Formula; Space group; Case; Functional; Result
Ag3SbTe3; No. 148; -; r2SCAN+rVV10; cell volume per atom 27.1 Å³ per atom
InBr2; Pnna; -; r2SCANh; "electronic contribution to the dielectric constant 3.68; lowest optical phonon frequency at Γ 15 cm-1; maximum phonon frequency ω_max at Γ (with NAC) 249 cm-1"
NaB3H8; Pmn21; (100) surface; r2SCAN+rVV10; γ_surf 0.15 J/m2
PrMn2Si2; No. 139; -; r2SCAN; "modulus of rigidity 69 GPa; tensile modulus 165 GPa"
Ca3CdO4; No. 65; -; HSE06 with spin-orbit coupling where it matters, at 300 K; HSE06 hole DOS mass 5.15 m_0
Pt7Cu5; No. 25; -; r2SCAN+rVV10; formation energy per atom -0.13 eV per atom
BaO3; No. 41; -; PBE0; cell volume per atom 17.0 Å³ per atom
GaAl7O12; No. 148; (0001) surface; r2SCAN; VBM depth below vacuum 6.68 eV
CoPSe (cobalt phosphoselenide); No. 61; -; strained cells' levels (r2SCAN, without spin-orbit coupling); deformation potential E_def of the valence band 1.9 eV
NiTiTeO6; P42nm; (110) surface; r2SCAN+U; VBM depth below vacuum 7.52 eV
Bi2TeS2; No. 160; gap: HSE06, wavelength: 589, thickness: 500; r2SCAN with spin-orbit coupling, by independent particles and with the shift to HSE06's gap, at long wavelengths; "n(0) (IPA, with SOC) 4.57; long-wavelength birefringence in the independent-particle approximation with spin-orbit coupling 0.724"
Sc7In3; No. 71; -; r2SCAN; cell volume per atom 23.2 Å³ per atom